formula, symmetry, functional, density [g/cm³], mean distance to the nearest neighbour [Å], lattice constant a [Å], lattice constant c [Å], mean distance from the Sc site to its 6 nearest neighbours [Å]
rhombohedral ScSbI6, R3, PBE+D3(BJ), 4.961, 2.901, 7.298, 20.21, 2.885